DFT results

rhombohedral potassium copper indium chloride (KCu2InCl6) [R-3] was studied in r2SCAN+rVV10, where its volume equals 25.6 Å³/atom.
orthorhombic sodium copper oxide (NaCu2O2) [Pnma] was studied in r2SCAN+U, where its volume equals 11.8 Å³/atom.